amorphous InGaZnO4 cooled from the melt at 270 K/ps, Ga atom (bonded to 4 O; 3.78 Å from the defect) at an O vacancy (charge +2; the missing O was bonded to 1 In, 1 Ga and 1 Zn; nearest metals Zn at 2.0 Å, In at 2.3 Å, Ga at 2.5 Å, Zn at 3.1 Å and In at 3.3 Å) / r2SCAN (remark: not checked against measurements; a learned potential made the glass; without the cell's charged background, about 0.2 eV higher per unit of positive charge; with the core hole its sign may differ) / initial-state ΔBE(Ga 1s) vs. the Ga mean in the defect-free film: 0.03 eV / initial-state chemical shift of the Ga 1s XPS binding energy from the same atom's defect-free value: 0.16 eV